We ran vdW-DF2 on the (100) surface of MnAuZn2 (space group I-4m2) (8.0 Å film) (remark: doubtful: it includes the strain energy of another functional's geometry) and found that its surface energy γ is 1.1 J/m².

We ran BEEF-vdW on aluminum-site iron (next to 6 Al, 2 Cu, 4 Ni and 2 Pt) in PtNi2Cu3Al6 (space group Fmm2) (1 in 12) and found that its near-Fermi-level density of states (DOS, window half-width ≈ 0.4 eV) is 0.356 states/eV per atom, its spin polarization near EF is -21.54 %, its net spin magnetisation per cell is 3.164 μ_B and its maximum site-projected spin moment is 2.755 μ_B.